Computed values

a (100)-oriented tetragonal LaRhSi3 surface (I4mm) (slab thickness = 6.4 Å) was studied in DFT (PBEsol), where its electron work function equals 3.97 eV.